First-principles data

Compound & Symmetry & System & Functional & Remark & Surface formation energy [J m⁻²] \\
\hline
BaPd2SnSb & P21/m & (010) surface, 9.3 Å film & WC & doubtful: it includes the strain energy of another functional's geometry & 0.9 \\
monoclinic Al₃Ga₇(100) surface & C2/m, No. 12 & 7.4 Å film & DFT (PBEsol) & - & 0.8 \\